Task: estimate the r2SCAN+rVV10 with the gap of HSE06, with independent particles result for ScHfIrPtSb$_2$ [R3m].
Answer: Im(ñ) of the film at 248 nm 2.03 and refractive index n of the film at 248 nm 2.89

Task: estimate the r2SCAN meta-GGA result for NaPb$_2$ReO$_6$ (sodium lead rhenium oxide) [Pa$\bar{3}$].
Answer: theoretical bandgap 1.8 eV